First-principles data

crystal; space group; system; theory; remark; result
wurtzite AlN; P63mc; W on Al's site, charge +2, 1 unpaired electron, no free-carrier scattering, 1e20 defects/cm³, averaged over directions; PBEsol (partly with r2SCAN force constants) + T-matrix and Boltzmann transport; "the same calculation in r2SCAN missed its lab check on dopants that give free carriers; the defect's scattering is probably a little low; leaves out scattering by the defect's spin or reorientation; from a small supercell, whose images affect the defect strongly; the force constants are rough; sensitive to a small gap between the defect's levels"; "lattice thermal conductivity κL at room temperature for a boundary mean free path of 20 nm 25.3 W m-1 K-1; lattice thermal conductivity κL at room temperature for a boundary mean free path of 100 nm 46.5 W m-1 K-1; lattice thermal conductivity κL at room temperature for a boundary mean free path of 1000 nm 63.4 W m-1 K-1"
indium gallium zinc oxide; #160; point defect Ag_In, ordered model, neutral, 2 unpaired electrons, averaged over directions; PBEsol (partly with r2SCAN force constants) + T-matrix and Boltzmann transport; "the same calculation in r2SCAN missed its lab check; leaves out scattering by the defect's spin or reorientation; the change in the bonds probably reaches beyond the atoms calculated; the real, disordered material conducts heat much less well"; "lattice thermal conductivity (LTC) with 1 × 10^17 defects/cm^3 at room temperature 22.7 W m-1 K-1; κph (T = 300 K, n_def = 1 × 10¹⁸ cm⁻³) 22.7 W m-1 K-1; phonon contribution to the thermal conductivity at room temperature with 1 × 10¹⁹ defects per cm³ 22.6 W m-1 K-1; lattice thermal conductivity at room temperature for a defect concentration of 1 × 10²⁰ cm⁻³ 21.7 W m-1 K-1; lattice thermal conductivity at room temperature for a defect concentration of 1 × 10²¹ cm⁻³ 17.1 W m-1 K-1"